First-principles data

transition-state theory on r2SCAN+rVV10 gives the reaction [C4H8O]H* + HfCl4 → [C4H8O]HfCl3* + HCl at a full inhibitor layer of butanal (bound by butanal + H* → C4H9O*; 3.0 per nm²), less one molecule per cell, on hydroxylated monoclinic ZrO2(-111), with 4.5 bridging OH per nm² (1.33 nm² cell, gas at 10 Pa) (remark: not checked against measurements; an unconfirmed saddle; with estimated vibrations) a log10 of the prefactor of the reaction from the adsorbed state in s⁻¹ (250 °C) of 13.1 and a log10 of the rate constant of the reaction from the adsorbed state in s⁻¹ (250 °C) of -10.1.
r²SCAN predicts that N migration by the interstitial mechanism in fcc Ir (space group Fm-3m) (path: the lowest for long-range travel) (remark: the same calculation in PBEsol missed its lab check) has a lowest principal value of the saddle's elastic dipole less the ground state's orientation average (positive if it expands the crystal) of -7.8 eV, a middle principal value of the saddle's elastic dipole less the ground state's orientation average (positive if it expands the crystal) of 5.7 eV and a highest principal value of the saddle's elastic dipole less the ground state's orientation average (positive if it expands the crystal) of 5.7 eV.
harmonic transition-state theory on optB88-vdW//rev-vdW-DF2 gives the dissociation of adsorbed CH3CH(CH3)OH into adsorbed CH3C(CH3)OH and H on Ru(0001) (remark: the same calculation in rev-vdW-DF2 missed its lab check on barriers) a log10 of the forward rate constant in s⁻¹ (200 °C) of 4.3, a log10 of the forward rate constant in s⁻¹ (300 °C) of 5.7, a log10 of the forward rate constant in s⁻¹ (400 °C) of 6.8, a log10 of the backward rate constant in s⁻¹ (300 °C, per site at unit coverages) of 5.4 and a log10 of the reaction probability per collision from the gas (300 °C) of -2.7.
GGA-PBEsol predicts that Ru migration by the vacancy mechanism in Ag (space group Fm-3m) (path: the lowest for long-range travel, on Ag's site, paired with a vacancy of Ag) has a migration barrier of 1.45 eV.
r2SCAN+rVV10 predicts that the reaction AsH3(g) → AsH2* + H* (dissociative adsorption) at two neighbouring rebonded atoms at a step's foot (bare Ge and bare Ge) on otherwise H-covered Si(001)-2×1 with rebonded SB steps (4.73 nm² cell) (remark: this method missed its lab check on barriers) has an activation barrier (from the adsorbed state) of 0.10 eV, a transition-state energy (relative to the separated reactants) of -0.62 eV and a reverse barrier of 1.56 eV.
HSE06 predicts that a Hf vacancy in o-hafnium(IV) oxide (space group Pca21) (charge -3, spin 1/2, about C1 symmetry, nucleus: Hf with 7 O at 2.00 to 2.31 Å, 4.15 Å from the atom with the most spin) (remark: this charge is never the stable one; the electron may be partly the host's own; the isotropic part lacks core polarization) has a principal ¹⁷⁷Hf hyperfine value (smallest in size) of 14.0 MHz, a principal ¹⁷⁷Hf hyperfine value (middle in size) of 14.2 MHz and a principal ¹⁷⁷Hf hyperfine value (largest in size) of 23.2 MHz.
RPBE//rev-vdW-DF2 gives the dissociation of adsorbed MoOI2 into adsorbed MoI2 and O on Mo(111) (remark: a bond is so stretched that an adsorbate may be little more than its pieces) an activation barrier from the adsorbed reactant of 0.63 eV.
HSE06 on r2SCAN geometries predicts that an In atom (neighbours O at 2.07, 2.08, 2.16, 2.21 and 2.29 Å; nearest metal Zn at 3.01 Å; 4.02 Å from the defect) at an O vacancy (charge +1; the missing O was bonded to 2 In and 2 Zn; nearest metals Zn at 1.9 Å, In at 2.1 Å, In at 2.4 Å, Ga at 3.0 Å and Zn at 3.4 Å) in InGaZnO4 (amorphous) (remark: a learned potential made the glass; it may ionize in a larger cell; this form is never the stable one in HSE06) has a net s spin on the atom (in its PAW sphere) of 0.005 electrons, a net p spin on the atom (in its PAW sphere) of 0.000 electrons and a net d spin on the atom (in its PAW sphere) of 0.000 electrons.